DFT results

At the r2SCAN level, Ba$_{3}$Sb$_{2}$O$_{6}$ (P$\bar{1}$, triclinic) shows an energy of the self-trapped hole level above the valence band maximum of 1.32 eV and a self-trapping energy for holes of 0.62 eV. According to r2SCAN, the (01-18) surface of Li2AgIn2 (R-3m) has an electron work function of 3.65 eV. According to r2SCAN, Nb$_{27}$F (I4/mmm, tetragonal) (no spin) has a calculated bandgap energy of 0.00 eV. At the r2SCAN+rVV10 level, La$_{2}$SnTe(101) surface (I4$_{1}$/amd, tetragonal) shows a γ$_{surf}$ of 0.85 J m⁻².